crystal	space group	case	functional	remark	energy of another magnetic state above this one, with parallel moments [eV]
cubic copper	Fm-3m	pair of Mn atoms, each substituting for Cu,, 108-site supercell, pair separation 2.58 Å, ideal site separation 2.53 Å, 4 common host neighbors, antiparallel spins	r2SCAN meta-GGA	not checked against measurements	0.123